Calculations on CoAs2 (space group Fm-3m) with DFT (r2SCAN) yield a formation energy of 0.0 eV per atom. Experiment gives CoAs2 (marcasite, Pnnm) a formation enthalpy of -22 kcal/mol (298 K). Calculations on NaCrGe₂O₆ pyroxene with r²SCAN+U yield a density of 4.59 g/cm³ and an energy above competing phases of -6 meV/atom.